DFT results

## gas-phase reaction BH2N(C(CH3)(NCH3))(CH3) → BH2N(C(CH3)(N))(CH3) + CH3
a collision-limit estimate on PBE0-D3(BJ) with Lindemann falloff results
remark: not checked against measurements
log10(k_max / s⁻¹) at 300 °C in 100 Pa N2, with k_max an upper bound on the rate constant: -11.6

## the gas-phase reaction MoCp(CO)2(NO) → MoCp(CO)2 + NO
a collision-limit estimate on r2SCAN-D4//PBE0-D3(BJ) with Lindemann falloff results
remark: not checked against measurements; a ground state's spin is unsure
log10(k_max / s⁻¹) at 300 °C in 100 Pa N2, with k_max an upper bound on the rate constant: -14.7

## gas-phase reaction MoO2(acac)2 → MoO2(acac) + acac, acac: acetylacetonate
a collision-limit estimate on r2SCAN-D4//PBE0-D3(BJ) with Lindemann falloff results
remark: not checked against measurements
log10(k_max / s⁻¹) at 300 °C in 100 Pa N2, with k_max an upper bound on the rate constant: -8.2

## gas-phase reaction NbCp(CO)4 → Nb(CO)4 + Cp
a collision-limit estimate on ωB97M-V//PBE0-D3(BJ) with Lindemann falloff results
remark: not checked against measurements
log10(k_max / s⁻¹) at 300 °C in 100 Pa N2, with k_max an upper bound on the rate constant: -20.5

## gas-phase reaction Al(acac)Cl2 → Al(CH3C(O)CHC(CH2)O)Cl2 + H, acac: acetylacetonate
a collision-limit estimate on ωB97M-V//PBE0-D3(BJ) with Lindemann falloff results
remark: not checked against measurements
log10(k_max / s⁻¹) at 300 °C in 100 Pa N2, with k_max an upper bound on the rate constant: -18.9

## gas-phase reaction cyclo[CH2CH2CH2CH2CH2CH2CH2CH2] → cyclo[CH2CH2CH2CH2CH2CH2CH2CH] + H
a collision-limit estimate on r2SCAN-D4//PBE0-D3(BJ) with Lindemann falloff results
remark: not checked against measurements
log10(k_max / s⁻¹) at 300 °C in 100 Pa N2, with k_max an upper bound on the rate constant: -15.9

## gas-phase reaction CoCp(CO)2 → Co(CO)2 + Cp
a collision-limit estimate on PBE0-D3(BJ) with Lindemann falloff results
remark: not checked against measurements
log10(k_max / s⁻¹) at 300 °C in 100 Pa N2, with k_max an upper bound on the rate constant: -10.4

## the gas-phase reaction Al(N(CH3)2)I2 → Al(N(CH3)2)I + I
a collision-limit estimate on PBE0-D3(BJ) with Lindemann falloff results
remark: not checked against measurements
log10(k_max / s⁻¹) at 300 °C in 100 Pa N2, with k_max an upper bound on the rate constant: -13.2

## gas-phase reaction CHCCHCCCHCHO → CHCCHCCCHCO + H
a collision-limit estimate on ωB97M(2)//PBE0-D3(BJ) with Lindemann falloff results
remark: not checked against measurements
log10(k_max / s⁻¹) at 300 °C in 100 Pa N2, with k_max an upper bound on the rate constant: -10.6

## gas-phase reaction Al(CH3CH(CH2)CH3)2(CH3) → Al(CH3CH(CH2)CH3)2 + CH3
a collision-limit estimate on PBE0-D3(BJ) with Lindemann falloff results
remark: not checked against measurements
log10(k_max / s⁻¹) at 300 °C in 100 Pa N2, with k_max an upper bound on the rate constant: -12.5

## the gas-phase reaction Al(C2H5)2Cl → Al(C2H5)(CH2)Cl + CH3
a collision-limit estimate on ωB97M-V//PBE0-D3(BJ) with Lindemann falloff results
remark: not checked against measurements
log10(k_max / s⁻¹) at 300 °C in 100 Pa N2, with k_max an upper bound on the rate constant: -12.5

## gas-phase reaction PtF2 → PtF + F
a collision-limit estimate on r2SCAN-D4//PBE0-D3(BJ) with Lindemann falloff results
remark: not checked against measurements; spin-orbit coupling is treated only roughly; the program warned about an electronic state
log10(k_max / s⁻¹) at 300 °C in 100 Pa N2, with k_max an upper bound on the rate constant: -32.3

## gas-phase reaction RhCl(PF3)2 → RhCl(PF3) + PF3
a collision-limit estimate on ωB97M(2)//PBE0-D3(BJ) with Lindemann falloff results
remark: not checked against measurements; spin-orbit coupling is treated only roughly; a ground state's spin is unsure; the products need a change of spin
log10(k_max / s⁻¹) at 300 °C in 100 Pa N2, with k_max an upper bound on the rate constant: -0.7

## gas-phase reaction Al(CH3CH(CH2)CH3)2(N(CH3)2) → Al(CH3CH(CH2)CH3)(CH3CHCH2)(N(CH3)2) + CH3
a collision-limit estimate on ωB97M(2)//PBE0-D3(BJ) with Lindemann falloff results
remark: not checked against measurements
log10(k_max / s⁻¹) at 300 °C in 100 Pa N2, with k_max an upper bound on the rate constant: -12.1

## gas-phase reaction Al(iPr-amd)Cl2 → AlHCl2 + CH3CH(CH3)NC(CH3)NC(CH3)CH3, iPr-amd: N,N'-diisopropylacetamidinate
transition-state theory on CCSD(T)//PBE0-D3(BJ) with Lindemann falloff results
remark: the same calculation in ωB97M-V missed its lab check on main-group rates; the saddle lies below the separated products; a bond opens before this saddle, over an unknown barrier
log10(k_max / s⁻¹) at 300 °C in 100 Pa N2, with k_max an upper bound on the rate constant: -7.8

## the gas-phase reaction Pt(CH3)2(cod) → Pt(CH3)2 + cod, cod: 1,5-cyclooctadiene
a collision-limit estimate on CCSD(T)//PBE0-D3(BJ) with Lindemann falloff results
remark: not checked against measurements
log10(k_max / s⁻¹) at 300 °C in 100 Pa N2, with k_max an upper bound on the rate constant: -0.9